Computed values

1. Co2Ni3CuAl6 [Cm], -4.5% uniaxial strain along [001]: GGA-PBE unit cell dimension a 11.94 Å, b lattice parameter 4.176 Å, lattice constant c 6.757 Å, calculated density 6.034 g/cm³, average nearest-neighbour interatomic distance 2.418 Å, minimum distance from Cu to its nearest neighbors 2.442 Å
2. HfSnS4 [P-3m1]: r²SCAN calculated direct band gap 2.055 eV
3. SiC [P3m1]: GGA-PBEsol formation energy from the elements -0.3 eV per atom [lab value: SiC (phase not stated): formation enthalpy -66.2 kJ/mol (298 K)]
4. AgIn [P-3m1], +2% biaxial strain in the (0001) plane: r²SCAN (remark: doubtful: the k-mesh, or the interpolation on it, may be too coarse) electronic density of states near the Fermi level (within about 0.2 eV) 0.342 states/eV per atom, mean Fermi velocity ⟨v<sub>F</sub>⟩ 10.08 10⁵ m/s
5. TiCu<sub>2</sub>MgO<sub>4</sub> [P-6m2]: WC (remark: doubtful) net spin moment 0.0 μ_B/atom
6. GaInSc<sub>2</sub>N<sub>4</sub> [I4/mmm], +3% biaxial strain in the (001) plane: GGA-PBE elastic strain energy 17.59 meV/atom, half-trace of the in-plane stress tensor (compression negative) 7.807 GPa
7. Mn<sub>2</sub>K<sub>2</sub>RbF<sub>7</sub> [I4/mmm], +0.5% biaxial strain in the (001) plane: r²SCAN (remark: not the ground state; without LO-TO splitting) highest phonon wavenumber at q = 0 (without LO–TO splitting) 410 cm-1
8. AlGaSb<sub>2</sub> [P3m1]: GGA-PBE G<sub>Hill</sub> 28.32 GPa, Hill-averaged Young's modulus 70.73 GPa, stiffness matrix element C11 89.99 GPa, stiffness matrix element C12 29.96 GPa, stiffness matrix element C13 20.01 GPa, stiffness matrix element C33 102.2 GPa
9. InYN<sub>2</sub> [R-3m]: PET-OMat-S (machine-learned potential) minimum optical phonon frequency ω<sub>min</sub> at the Γ point (imaginary modes negative) 106.1 cm-1
10. HgCdCe<sub>2</sub>O<sub>6</sub> [R32], +3.6% biaxial strain in the (11-20) plane, other dimensions held: GGA-PBEsol average electron effective mass 4.28 m₀
11. NbTaO<sub>5</sub> [P2<sub>1</sub>/m], -0.8% biaxial strain in the (001) plane: PET-MAD-S 1.6 (machine-learned potential) cell volume per atom 14 A^3/atom
12. Mo<sub>2</sub>TaCN<sub>2</sub> [P-6m2]: PET-OMAD-S (machine-learned potential) B<sub>0</sub> 338 GPa
13. NiCo<sub>3</sub>Si<sub>8</sub> [C2/m], +1% biaxial strain in the (001) plane: GGA-PBEsol unit cell dimension a 12.61 Å, b lattice parameter 3.802 Å, lattice constant c 6.465 Å, calculated density 5.018 g/cm³, average nearest-neighbour interatomic distance 2.300 Å, minimum distance from Si to its nearest neighbors 2.290 Å
14. Co8GeSi7 [Cm]: r²SCAN calculated bandgap energy 0.0 eV
15. LaCuCoGe2 [I-4m2]: GGA-PBEsol electronic density of states near the Fermi level (within about 0.2 eV) 0.737 states/eV per atom, near-E<sub>F</sub> spin polarization -36.99 %, maximum local spin moment 0.815 μ_B
16. Ge<sub>5</sub>C<sub>3</sub> [Amm2]: GGA-PBE longest Ge–neighbour distance in the first coordination sphere 2.139 Å